DFT results

Compound	Symmetry	System	Theory	Remark	Result
B2 LuAu	Pm-3m	-	WC	-	density of states within about 0.4 eV of the Fermi energy 0.521 states/eV per atom
AuCu2AsSe3S	Cm	-	DFT (PBE)	-	density of states within about 0.4 eV of the Fermi energy 0.536 states/eV per atom; formation energy referenced to the P-42m phases of AuCu2AsS4 and AuCu2AsSe4 1.120 meV per atom
η-MgZn2	P63/mmc	-	DFT (PBE)	doubtful	density of states within about 0.4 eV of the Fermi energy 0.270 states/eV per atom
orthorhombic HfTi3N4	Pmmm	P(N) defect (site 2 of 3), x_P = 25%	DFT (PBEsol)	-	density of states within about 0.4 eV of the Fermi energy 0.465 states/eV per atom
NbWS4	Pmma	-	DFT (PBEsol)	-	density of states within about 0.4 eV of the Fermi energy 0.482 states/eV per atom
C54 TiSi2	-	biaxially strained by +2.4% in the (001) plane	DFT (LDA)	-	density of states within about 0.4 eV of the Fermi energy 0.369 states/eV per atom
rhombohedral Ta3MoO6	R3	-	DFT (PBEsol)	-	density of states within about 0.4 eV of the Fermi energy 0.537 states/eV per atom
hexagonal Ti5Ga4	P63/mcm	Pb(Ga) defect (9-fold site), 1/16 substitution	r2SCAN+rVV10	-	density of states within about 0.4 eV of the Fermi energy 0.922 states/eV per atom
trigonal TaMoS3Se	P3m1	As(S) defect (site 2 of 3), x_As = 16.7%	DFT (r2SCAN)	doubtful	density of states within about 0.4 eV of the Fermi energy 0.522 states/eV per atom
V3Co	Pm-3n	neutral Co vacancy, 32-atom cell	DFT (PBE)	-	density of states within about 0.4 eV of the Fermi energy 1.087 states/eV per atom
trigonal Cu2SSe	P3m1	-	DFT (LDA)	-	density of states within about 0.4 eV of the Fermi energy 0.353 states/eV per atom
orthorhombic HfZrN	Pmn21	-	DFT (PBEsol)	-	density of states within about 0.4 eV of the Fermi energy 0.463 states/eV per atom